First-principles data

At the DFT-PBEsol level, TaNiGa (P-62m) (+2% biaxial strain parallel to (0001)) shows a volume of 14 Å³ per atom.
According to hybrid DFT (HSE06), Hf<sub>3</sub>B<sub>2</sub>N (P-3m1) ([0001] axis strained uniaxially by +2.4%) has a volume of 13 Å³ per atom.